SrCuGa$_6$ (P4/mmm), neutral V$_{\mathrm{Ga}}$ center (next to 2 Cu and 3 Ga), relative to the pure elements, supercell of 32 atoms / DFT (PBEsol) / formation enthalpy 1.19 eV
ordered PbSi$_{1.5}$Ge$_{2.5}$ (Imm2) / r2SCAN meta-GGA / mean nearest-neighbour (NN) distance of germanium for a coordination number of 4 2.538 Å
SrCuCrAs$_2$(100) slab (I-4m2), 4.0 Å thick layer / r²SCAN+rVV10 / mean density of states in a window of roughly ±0.2 eV centred on E$_F$ 0.217 states/eV per atom / spin polarization near E$_F$ 100 % / maximum local spin moment 3.305 μ_B
MnCoNi$_2$ (I4/mmm) / r2SCAN meta-GGA (remark: doubtful: it includes the strain energy of another functional's geometry) / enthalpy of formation -0.07 eV/atom
ScSbSe$_2$Te (Cm), nanosheet, 1-layer slab / rVV10 (remark: doubtful) / electron affinity χ 4.67 eV
Ni$_2$CuIn$_2$ (P-3m1) / r2SCAN meta-GGA / mean density of states in a window of roughly ±0.4 eV centred on E$_F$ 0.572 states/eV per atom
ordered Ga$_{0.2}$Al$_{0.8}$As (I-4m2) / HSE06 hybrid DFT / enthalpy of formation -0.59 eV/atom
SrAg$_2$Te$_2$(10-11) slab (P-3m1), 14.2 Å thick layer / HSE06 hybrid DFT / theoretical lowest direct bandgap 1.920 eV
La$_3$ZnAl$_3$Si$_2$ (P-62m) / HSE06 hybrid DFT / theoretical E$_g$ 0.00 eV
BaMnRhP2 (I-4m2) / DFT (PBEsol) / unit-cell edge length a 3.913 Å / c 12.09 Å / density 6.405 g/cc / avg. NN distance r$_{NN}$ 2.483 Å / shortest nearest-neighbor distance 2.268 Å
UVC$_2$(100) slab (Pnma), 5.5 Å thick layer / DFT (PBEsol) / mean density of states in a window of roughly ±0.2 eV centred on E$_F$ 1.235 states/eV per atom / spin polarization near E$_F$ 19.37 %
Pt$_2$Ni$_2$Cu$_5$Al(100) slab (C2), 6.3 Å thick layer / HSE06 hybrid DFT / mean density of states in a window of roughly ±0.2 eV centred on E$_F$ 0.287 states/eV per atom
TiTaV$_2$O$_6$ (R3) / r2SCAN meta-GGA / mean density of states in a window of roughly ±0.4 eV centred on E$_F$ 0.329 states/eV per atom / spin polarization near E$_F$ -23.14 % / maximum local spin moment 2.156 μ_B
TiWCo$_4$Ru$_2$Al$_4$ (Pmm2) / DFT (PBEsol) / average volume per atom 12.5 Å³ per atom
lutetium monogermanide (LuGe) (P2$_1$/m) / r2SCAN meta-GGA / theoretical E$_g$ 0.00 eV
Zr$_4$NbAu$_3$ (P4/mmm), Hf$_{\mathrm{Nb}}$ center, 1/4 substitution / HSE06 hybrid DFT / ΔE$_{sub}$ -0.19 eV